When Se substituting for N in MAX-phase Ti2AlN (sublattice concentration 1/8) is calculated with PBEsol, the density of states within about 0.4 eV of the Fermi level is 0.470 states/eV per atom.

When Sb substituting for Sn (site 4 of 6) in Sn6Ge5Si (P3m1) (1 in 24) is calculated with r2SCAN+D3(BJ), the density of states within about 0.4 eV of the Fermi level is 0.174 states/eV per atom.

When P substituting for S (site 4 of 5) in Zr2Sn2S5Se3 (P3m1, #156) (sublattice concentration 1/20) is calculated with PBE0, the theoretical gap between filled and empty levels is 1.022 eV, the net spin moment of the cell is 1 μB and the largest spin moment on one atom is 0.438 μB.

When a (11-20) slab of SrCuP (P-6m2, #187) (14.1-Å-thick slab) is calculated with r²SCAN, the density of states within about 0.2 eV of the Fermi level is 0.079 states/eV per atom.

When Y2Pd5Si2 (P4/mmm, #123) is calculated with HSE06 (remark: doubtful: it includes the strain energy of another functional's geometry), the energy of formation is -1.12 eV/atom.

We ran rMS-RPBEl on a (100) slab of Mg2LaZn2 (I4/mmm, #139) (6.5-Å-thick slab) and found that its work function is 3.15 eV.

When a (101) slab of Y4Ag (I4/mmm, #139) (6.9-Å-thick slab) is calculated with r²SCAN, the work function is 2.85 eV.

We ran HSEsol on Ca3MgO4 (Pmmm, #47) and found that its theoretical widest gap near the Fermi level is 5.530 eV and its theoretical gap between filled and empty levels is 5.530 eV.